When Ba2YMgTe5 (space group Cmc21) is calculated with r2SCAN+rVV10, the computed band gap with spin-orbit coupling is 0.00 eV. We ran r²SCAN on MgAg2Au9 (space group P4/mmm) and found that its computed band gap is 0.00 eV. We ran r²SCAN on Ca6CuZn5 (space group Cmmm) and found that its energy of formation is -0.18 eV per atom. We ran r²SCAN on MgAuGa (space group Pnma) and found that its interband ε2 (3 eV) is 14 and its interband ε2 (5 eV) is 3.3. We ran r²SCAN on Mg8In2Sb (space group C2/m) and found that its shear modulus is 19.2 GPa, its Young's modulus is 50.3 GPa, its Poisson ratio is 0.31, its density is 3.64 g/cm³, its hydrostatic bulk modulus is 44.6 GPa and its universal anisotropy index is 0.15. When Y4RuAl12 (space group Im-3m) is calculated with r²SCAN, the field gradient Vzz (Y) is 2.40 ×10²¹ V/m², the field gradient's asymmetry (Y) is 0.00 and the field gradient Vzz (Ru) is 0.00 ×10²¹ V/m². When Ti3CrCo2 (space group P4/mmm) is calculated with r²SCAN, the quadrupole coupling size (Co) is 16.0 MHz and the highest NQR line (Co) is 3.44 MHz. When W2MoSe4S2 (space group P3m1) is calculated with r2SCAN with spin–orbit coupling, the valence spin splitting is 26 meV and the conduction spin splitting is 3 meV. We ran r²SCAN on SrAgAlGe2 (space group I-4m2) and found that its absorption of a small sphere in water (400 to 700 nm) is 10 μm²/μm³ and its absorption of a small sphere in water (700 to 1350 nm) is 6.6 μm²/μm³. When La3Cu2S6 (space group I4/mmm) is calculated with r²SCAN, the states at the Fermi level per eV per atom of its element (La 5d) is 0.015, the states at the Fermi level per eV per atom of its element (La 4f) is 0.011, the states at the Fermi level per eV per atom of its element (Cu 3d) is 0.17 and the states at the Fermi level per eV per atom of its element (S 3p) is 0.089. We ran r²SCAN on Sc2PdGa (space group Pmma) and found that its colour CIELAB (L*) is 76, its colour CIELAB (a*) is -2, its colour CIELAB (b*) is 7 and its colour CIELAB (C*) is 7. We ran r²SCAN on Zn2GaO2N (space group Cmc21) and found that its elastic constant (C44) is 54.7 GPa, its elastic constant (C55) is 49.2 GPa and its elastic constant (C66) is 54.7 GPa. When Hf3Zr3CoAs2 (space group P-62m) is calculated with r²SCAN, the energy of formation is -0.79 eV per atom. When recoil-free γ-ray resonance absorption by europium-151 in EuPd3Al2 (space group P6/mmm) is calculated with r²SCAN, the isomer shift against EuF3 (Eu) is -7.9 mm/s, the quadrupole coupling (Eu) is 6.14 mm/s, the field gradient Vzz (Eu) is 4.88 ×10²¹ V/m² and the field gradient's asymmetry (Eu) is 0.00. When ScZrFe10 (space group Pmmm) is calculated with r²SCAN, the states at the Fermi level per eV per atom of its element (Sc 3d) is 0.33, the states at the Fermi level per eV per atom of its element (Zr 4d) is 0.37 and the states at the Fermi level per eV per atom of its element (Fe 3d) is 0.41. We ran r2SCAN shifted to the HSE06 gap on BaAg2S2 (space group Pnma) and found that its refractive index at long wavelengths is 2.62, its electronic permittivity is 6.86, its refractive index at 589 nm is 2.88, its birefringence at long wavelengths is 0.109, its birefringence at 589 nm is 0.405 and its onset of direct absorption at 1 per μm is 1.46 eV.